DFT results

Task: estimate the r2SCAN+rVV10 result for a SnY2Se4(20-1) slab (C2/m, #12) (Se termination above Y).
Answer: outer atoms move out from slab middle (Se) 0.13 Å

Task: estimate the r²SCAN result for a SrPO3F(010) slab (P2_1/c, #14) (O termination above O).
Answer: outer atoms move out from slab middle (O) -0.11 Å